{"compound": "initially clean monoclinic HfO2(-111) with 5.3 HBr per nm² adsorbed", "system": "simulation cell with a 1.31 nm² cross-section parallel to the surface", "method": "r2SCAN+rVV10", "remark": "a rebuilt layer, which a real surface needn't reach; from a provisional projection", "avg. ICOHP (O–Hf back bonds, intact), before modification, surface O binding 1 added H [eV]": -5.44, "post-modification mean ICOHP of surviving back bonds to Hf at surface O bonded to 1 added H [eV]": -3.71}